{"compound": "clean α-quartz SiO2(0001) closed with siloxane bridges", "system": "one impact of a neutral 25 eV Ar atom, incident along the normal, aimed at a point 0.1 Å from the highest Si atom, on a line that passes 1.57 Å from O at the top and 1.51 Å from O 0.1 Å below the top, slab at 0 K, depths below the host's highest atom, negative above it", "method": "r²SCAN molecular dynamics", "remark": "one trajectory, not a mean", "distance between the projectile and the closest atom at time 57.5 fs [Å]": 3.26, "distance between the projectile and the closest atom at time 74 fs [Å]": 3.71}